crystal & space group & method & result \\
\hline
tetragonal Sn₄RhNi & I4/mcm, No. 140 & r²SCAN & states at the Fermi level per eV per atom of its element (Ni 3d) 0.56; states at the Fermi level per eV per atom of its element (Rh 4d) 0.38; states at the Fermi level per eV per atom of its element (Sn 5s) 0.066; states at the Fermi level per eV per atom of its element (Sn 5p) 0.23 \\
rhombohedral Ga₄IrRh₂Ru & R3̄m, No. 166 & r²SCAN & states at the Fermi level per eV per atom of its element (Ru 4d) 0.37; states at the Fermi level per eV per atom of its element (Rh 4d) 0.21; states at the Fermi level per eV per atom of its element (Ir 5d) 0.21; states at the Fermi level per eV per atom of its element (Ga 4s) 0.027; states at the Fermi level per eV per atom of its element (Ga 4p) 0.061 \\
Sr2Pt3AgZn4 & P-4m2 & r²SCAN & states at the Fermi level per eV per atom of its element (Sr 4d) 0.39; states at the Fermi level per eV per atom of its element (Pt 5d) 0.18; states at the Fermi level per eV per atom of its element (Ag 4d) 0.043; states at the Fermi level per eV per atom of its element (Zn 3d) 0.008 \\
monoclinic AuMgCa₄ & C2/c, No. 15 & r²SCAN & states at the Fermi level per eV per atom of its element (Ca 3d) 0.68; states at the Fermi level per eV per atom of its element (Au 5d) 0.038 \\
cubic MnLaO₃ & - & r2SCAN+U & states at the Fermi level per eV per atom of its element (La 5d) 0.003; states at the Fermi level per eV per atom of its element (La 4f) 0.006; states at the Fermi level per eV per atom of its element (Mn 3d) 0.26; states at the Fermi level per eV per atom of its element (O 2p) 0.062 \\
orthorhombic AlTi₃O & Cmcm, No. 63 & r²SCAN & states at the Fermi level per eV per atom of its element (Ti 3d) 0.82; states at the Fermi level per eV per atom of its element (Al 3p) 0.16; states at the Fermi level per eV per atom of its element (O 2p) 0.039 \\
orthorhombic Pt₆Pd₅Ti & Immm, No. 71 & r²SCAN & states at the Fermi level per eV per atom of its element (Ti 3d) 0.39; states at the Fermi level per eV per atom of its element (Pd 4d) 1.14; states at the Fermi level per eV per atom of its element (Pt 5d) 1.17 \\
HfNi5P2 & Immm & r²SCAN & states at the Fermi level per eV per atom of its element (Hf 5d) 0.60; states at the Fermi level per eV per atom of its element (Ni 3d) 0.79; states at the Fermi level per eV per atom of its element (P 3p) 0.35 \\
tetragonal Al₄Au₃RuLa₂ & P4̄m2, No. 115 & r²SCAN & states at the Fermi level per eV per atom of its element (La 5d) 0.79; states at the Fermi level per eV per atom of its element (La 4f) 0.072; states at the Fermi level per eV per atom of its element (Ru 4d) 0.58; states at the Fermi level per eV per atom of its element (Au 5d) 0.074; states at the Fermi level per eV per atom of its element (Al 3p) 0.42 \\
tellurohauchecornite (Ni₉BiTeS₈) & - & r²SCAN & states at the Fermi level per eV per atom of its element (Bi 6s) 0.079; states at the Fermi level per eV per atom of its element (Bi 6p) 0.36; states at the Fermi level per eV per atom of its element (Ni 3d) 0.54; states at the Fermi level per eV per atom of its element (Te 5s) 0.013; states at the Fermi level per eV per atom of its element (Te 5p) 1.14; states at the Fermi level per eV per atom of its element (S 3p) 0.26 \\
RhPtBi2 & P-3m1 & r²SCAN & states at the Fermi level per eV per atom of its element (Rh 4d) 0.61; states at the Fermi level per eV per atom of its element (Pt 5d) 0.34; states at the Fermi level per eV per atom of its element (Bi 6s) 0.079; states at the Fermi level per eV per atom of its element (Bi 6p) 0.39 \\
tetragonal ordered Zr₀.₅Ti₀.₅Nb & P4mm, No. 99 & r²SCAN & states at the Fermi level per eV per atom of its element (Zr 4d) 1.08; states at the Fermi level per eV per atom of its element (Ti 3d) 1.29; states at the Fermi level per eV per atom of its element (Nb 4d) 1.07 \\
orthorhombic Ti₃GeC & Cmcm, No. 63 & r²SCAN & states at the Fermi level per eV per atom of its element (Ti 3d) 0.90; states at the Fermi level per eV per atom of its element (Ge 4s) 0.007; states at the Fermi level per eV per atom of its element (Ge 4p) 0.15; states at the Fermi level per eV per atom of its element (C 2p) 0.053 \\
monoclinic Ag₂PtRhBa₈ & P2/m, No. 10 & r²SCAN & states at the Fermi level per eV per atom of its element (Ba 5d) 0.47; states at the Fermi level per eV per atom of its element (Rh 4d) 0.10; states at the Fermi level per eV per atom of its element (Pt 5d) 0.042; states at the Fermi level per eV per atom of its element (Ag 4d) 0.011 \\
hexagonal Al₉PdCa & P6₃/mmc, No. 194 & r²SCAN & states at the Fermi level per eV per atom of its element (Ca 3d) 0.26; states at the Fermi level per eV per atom of its element (Pd 4d) 0.13; states at the Fermi level per eV per atom of its element (Al 3p) 0.22 \\
monoclinic Ru₃Sr₈N₈ & C2/m, No. 12 & r²SCAN & states at the Fermi level per eV per atom of its element (Sr 4d) 0.39; states at the Fermi level per eV per atom of its element (Ru 4d) 1.06; states at the Fermi level per eV per atom of its element (N 2p) 0.33 \\